DFT-HSE06 gives a Ga atom (bonded to 2 N at 1.95 to 1.98 Å and 1 Si at 2.44 Å; 2.3 Å from the defect's centre; 0.3 Å into the GaN from the interface at the Ga face (0001) of GaN) at an N vacancy (charge +1; 1.3 Å into the GaN from the interface at the Ga face (0001) of GaN) in a stack of GaN capped with SiO2 on its polar surfaces (remark: one small model of the interface; atoms move off their sites) a ground-state IAO charge of Ga of 0.56 e.